First-principles data

HSE06 on r2SCAN geometries predicts that an O atom (bonded to 1 Ga and 2 Zn; 3.92 Å from the defect) at an O vacancy holding one H (charge -1; as H on metal; the missing O was bonded to 2 In and 1 Zn; nearest metals In at 1.9 Å, Zn at 2.2 Å, In at 2.2 Å, Ga at 3.3 Å and Ga at 3.6 Å) in amorphous form of InGaZnO4 (remark: such values missed their lab check; a learned potential made the glass; it may ionize in a larger cell; metals trap two of the electrons, and in HSE06 such forms are almost never as stable as charge +1; includes a lasting rearrangement of the glass) has a nuclear quadrupole coupling constant C_Q of ¹⁷O of 4.89 MHz.